DFT results

r²SCAN molecular dynamics run on dimerized Si(100) (2×1) with a single Cl chemisorbed on every dimer atom, one impact of a neutral 50 eV Kr atom, normal incidence, b = 1.91 Å and 0.14 Å to Si atoms at 1.2 Å and 2.5 Å below the top respectively, T_s = 0 K (remark: the slab is thin for this impact; one trajectory, not a mean) finished: largest depth attained by Kr along the inward normal from the uppermost host atom (negative above it) = 5.60 angstrom